DFT-PBEsol gives L12 MnPd3 (Pm-3m, #221) a net spin moment of 1.1 μB/atom.
DFT-r2SCAN gives the (100) surface of FeCoPt2 (I4/mmm) (5.7 Å film) a net spin moment of 1.6 μB/atom.
DFT-HSE06 gives the (110) face of Fe5Pt4Pd (P4/mmm, #123) (7.6 Å film) (remark: doubtful: the cells may be in different spin or electronic states, so their differences needn't come from the stated change) a net spin moment of 1.9 μB/atom.
HISS gives a thin (100)-oriented layer of Hf2Te (about 8 Å thick, with Ti for the outermost Hf) a net spin moment of 0.4 μB/atom.